Computed values

We ran RPBE on an indium substitutional on tantalum (In_{Ta}) in rock-salt tantalum carbide [Fm-3m, #225] (remark: not checked against measurements) and found that its triply degenerate eigenvalue of the elastic dipole tensor (> 0 for dilatation of the crystal) is 8.8 eV.

When an isolated pair of neutral Ca and Pd atoms (lowest electronic state found, relative to the separate atoms) is calculated with scalar-relativistic MP2 (remark: not checked against measurements), the pair potential V(r) at r = 0.3 Å is 6397.8 eV, the pair potential V(r) at r = 0.35 Å is 4317.1 eV, the pair potential V(r) at r = 0.4 Å is 3012.5 eV, the pair potential V(r) at r = 0.45 Å is 2173.8 eV, the pair potential V(r) at r = 0.5 Å is 1608.8 eV and the pair potential V(r) at r = 0.6 Å is 932.0 eV.